Formula, System, Functional, Remark, log10 of the unblocked reaction probability per gas-surface encounter at 300 °C (no blocking by the layer)
the reaction Ru(C6H6)(chd)* → Ru(chd)* + C6H6* on Ru(10-15) precovered with 11.8 H per nm², "1.69 nm² cell, chd: 1,3-cyclohexadiene", harmonic transition-state theory on optB88-vdW//rev-vdW-DF2, "the same calculation in rev-vdW-DF2 missed its lab check on clean surfaces' barriers; may be too fast, as any rise to the separated fragments isn't counted", 0.0